{"compound": "In3GaSe4", "space_group": "Pm, No. 6", "system": "atomically thin sheet, 1 ML", "method": "r2SCAN+D3(BJ)", "remark": "doubtful", "E_vac − E_VBM [eV]": 6.3}